Computed values

When CaPbHf2O6 (space group P4/mmm) is calculated with PBEsol (remark: doubtful), the harmonic mean of the directional hole effective masses is 1.930 mₑ. We ran PBE on Fe$_{2}$BiAlO$_{6}$ (space group No. 146) and found that its harmonic mean of the directional hole effective masses is 1.530 mₑ and its maximum local spin moment is 3.529 Bohr magnetons. We ran PBEsol on ordered Cd$_{0.2}$Mg$_{0.8}$O (space group No. 119) (+1.6% biaxial strain in the (001) plane, other dimensions held) (remark: doubtful) and found that its harmonic mean of the directional hole effective masses is 1.411 mₑ. When ordered BeI$_{1.25}$Br$_{0.75}$ (space group No. 1) is calculated with r2SCAN+rVV10, the harmonic mean of the directional hole effective masses is 2.889 mₑ. When GeSi7C8 (space group P3m1) (+1.5% uniaxial strain along [0001]) is calculated with PBEsol, the harmonic mean of the directional hole effective masses is 0.592 mₑ. When an ultrathin sheet of PdTe$_{2}$ (+2% biaxial strain in its plane) is calculated with LDA+SOC, the harmonic mean of the directional hole effective masses is 0.889 mₑ. We ran PBEsol on PbSi$_{5}$N$_{8}$ (space group No. 6) (remark: doubtful) and found that its harmonic mean of the directional hole effective masses is 2.119 mₑ. We ran TPSS on B$_{6}$PSb$_{5}$ (space group No. 156) and found that its harmonic mean of the directional hole effective masses is 0.215 mₑ.